compound & space group & system & functional & remark & result & experiment \\
\hline
TaMn₄Al₃ & P4/mmm, No. 123 & Zr_Ta, 1-in-4 replacement & DFT (r2SCAN) & - & lattice constant a 3.080 Å; lattice constant c 11.55 Å; mean distance from the doped site to its 14 nearest neighbours 2.814 Å; change in volume per atom 1.500 % & - \\
(112̄0)-oriented Ga₄AlN₂P₃ surface & R3m, No. 160 & film thickness 7.2 Å & PET-OMAD-S (machine-learned potential) & - & surface energy 0.6 J/m2 & - \\
Rb2Na3Br5 & C2/m & - & hybrid DFT (HSE06) & - & calculated smallest direct gap 5.095 eV & - \\
HfSe2 & R-3m & sheet, 1 layer & r²SCAN+D3(BJ) & - & electron affinity 4.9 eV & - \\
Sr4CaS5 & I4/mmm & (100) surface, 4.2 Å film & r²SCAN+rVV10 & - & ionization potential 4.8 eV & - \\
(100)-oriented Cs₂TlVSe₄ surface & I4̄2m, No. 121 & film thickness 12.7 Å & HISS & - & calculated band gap 2.5 eV & - \\
Ta₄AlGe & I422, No. 97 & - & vdW-DF2 & - & density of states within about 0.4 eV of the Fermi level 0.628 states/eV per atom & - \\
Ta₅V₅Si₆ & Amm2, No. 38 & neutral v_Ta (next to 5 Si, 6 Ta and 4 V), pure-element reservoirs, 32-atom supercell & r²SCAN+rVV10+SOC & doubtful: it includes the strain energy of another functional's geometry & formation energy 3.1 eV & - \\
MgCd₂STeSe & C2/c, No. 15 & - & DFT (PBEsol) & doubtful: the cell and its end members may not have kept one structure & energy of mixing from MgCd2SSe2 and MgCd2STe2 in the Immm structure 7.955 meV/atom & - \\
PtPdGe₄ & R3̄m, No. 166 & Au_Pt, 1-in-4 replacement & vdW-DF-cx & - & density of states within about 0.4 eV of the Fermi level 0.460 states/eV per atom & - \\
(112̄0)-oriented Pb₃CdS₂Se₂ surface & R3̄m, No. 166 & film thickness 10.4 Å & HISS+SOC & - & ionization potential 5.3 eV & - \\
Pt₃Te₈ & R3̄, No. 148 & - & MACE-MPA-0 (machine-learned potential) & - & lowest optical phonon at the zone centre (negative if imaginary) 46.75 cm⁻¹ & - \\
Sr₂Zn₆Sn₃ & P31m, No. 157 & neutral V_Sn, periodic cell with 33 atoms & DFT (PBEsol) & - & mean outward shift of the defect site's first shell of neighbours -0.540 Å; largest shift of a host atom 1.962 Å & - \\
(110)-oriented Mg₃Au₄Zn surface & P4/mmm, No. 123 & film thickness 4.6 Å & rev-vdW-DF2 & - & density of states within about 0.2 eV of the Fermi level 0.374 states/eV per atom & - \\
HgGa4Sb4Te & R3m & (11-20) surface, 8.7 Å film & DFT (r2SCAN) & - & ionization potential 4.9 eV & - \\
(112̄0)-oriented CsRhSe₂ surface & P3̄m1, No. 164 & film thickness 5.8 Å & SevenNet-0 (machine-learned potential) & - & surface energy 0.2 J/m2 & - \\
NiPd4Ag3 & Fmmm & - & MACE-MPA-0 (machine-learned potential) & - & formation energy 0.0 eV/atom & - \\
AcZn₂VN₄ & I4̄2m, No. 121 & - & hybrid DFT (HSE06) & - & formation energy -0.7 eV/atom & - \\
Hf₂MnO₃ & P6̄2c, No. 190 & - & HSE03 & - & density of states within about 0.4 eV of the Fermi level 0.198 states/eV per atom; largest spin moment on one atom 4.158 μB; energy of mixing from HfO and MnO in the P-62m structure 17.93 meV/atom & - \\
β-gallium nitride & - & Cr_Ga, Cr doping level: 12.5% & LDA (VWN) & doubtful & calculated widest gap near the Fermi level 1.004 eV & undoped GaN (cubic, F-43m): band gap 3.23 eV (300 K) \\
Fe₂SiGe₇As₃P₅ & P1, No. 1 & - & DFT (r2SCAN) & - & volume 18 Å³/atom & - \\
(100)-oriented La₂Y₂Ge₂O surface & I4/mmm, No. 139 & film thickness 4.5 Å & DFT (PBEsol) & - & work function 2.9 eV & - \\
ZrSn₃S₆Te₂ & Cm, No. 8 & Cl_S (site 2 of 4), 1-in-12 replacement & DFT (r2SCAN) & - & density of states within about 0.4 eV of the Fermi level 0.224 states/eV per atom & - \\
TiNbN₂ & P2/m, No. 10 & - & DFT (r2SCAN) & - & lattice constant a 4.333 Å; lattice constant b 4.334 Å; lattice constant c 6.845 Å & - \\